Calculated properties

crystal  system  method  remark  result
bare TiN(100)  reaction [C6H5N]H* + LaCp3 → [C6H5N]La(C5H5)2* + CpH (LaCp3 = tris(cyclopentadienyl)lanthanum) at a full inhibitor layer of aniline (bound by aniline → C6H6N* + ½ H2; 4.5 per nm²), less one molecule per cell,, 1.78 nm² cell  rev-vdW-DF2//r2SCAN+rVV10  not checked against measurements; from a constrained structure, not a true saddle  TS energy relative to separated reactants 2.24 eV; activation energy E$_a$ referenced to the adsorbed state 3.09 eV
clean Cu(111) surface  reaction HfCl4 → HfCl3* + Cl* at a full inhibitor layer of phenylphosphonic acid (bound by PhPO3H2 → PC6H6O3* + ½ H2; 4.7 per nm²), less one molecule per cell,, 1.48 nm² surface unit cell, gas-phase pressure of 10 Pa  transition-state theory on rev-vdW-DF2//r2SCAN+rVV10  not checked against measurements; from a constrained structure, not a true saddle; the inhibitors move aside, over an unknown barrier; the rate leaves out the wait in a deeper state, so may be far too fast; the top may be a constrained point on the way into the layer; with estimated vibrations  log10(r$_{net}$ / s⁻¹) per site at 150 °C, competing reactions neglected -1.4; log10(r$_{net}$ / s⁻¹) per site at 250 °C, competing reactions neglected -1.2; log10(r$_{net}$ / s⁻¹) per site at 350 °C, competing reactions neglected -1.1
amorphous HfO$_2$ with 6.7×10¹⁴ OH/cm²  reaction O-H* + GaCl3 → O-GaCl2* + HCl at a full inhibitor layer of (dimethylamino)trimethylsilane (bound by SiMe3(NMe2) + H* → SiC3H9* + C2H7N; 2.5 per nm²), 1.19 nm² surface unit cell, gas-phase pressure of 10 Pa  transition-state theory on ωB97M-V//r2SCAN+rVV10  not checked against measurements; from a constrained structure, not a true saddle; one patch of a glass that a learned potential made; the top may be a constrained point on the way into the layer; with estimated vibrations  E$_a$(from adsorbed state, 250 °C) in the Arrhenius rate law 1.63 eV; log10 of the first-order rate constant for reaction of the adsorbed species, in s⁻¹, at 250 °C -2.6; log10 of the reaction probability per impingement at T = 250 °C -1.3
ruthenium (0001) surface with an ordered (2×2) oxygen adlayer in hcp hollows at 1/4 monolayer coverage  tricarbonyl(trimethylenemethane)ruthenium adsorbed on a full inhibitor layer of aniline (bound by aniline → C6H6N* + ½ H2; 4.0 per nm²), 1.76 nm² surface unit cell  r2SCAN+rVV10  not checked against measurements  molecular adsorption energy (negative if bound) -0.54 eV